one HF molecule on free-standing monolayer h-BN with a six-atom hole (one ring) whose 6 rim atoms each carry one H, at the transition state for passing through; r²SCAN+rVV10; distance of its centre of mass from the sheet's mid-plane: 0.19 Å; lateral distance of its centre of mass from the defect's centre: 0.20 Å; acute angle between the line from the molecule's F to its H and the sheet's normal: 60 degrees; Bader charge of the molecule: -0.08 e; shortest distance from the molecule's H to the sheet's H: 1.26 Å; shortest distance from the molecule's H to the sheet's B: 2.15 Å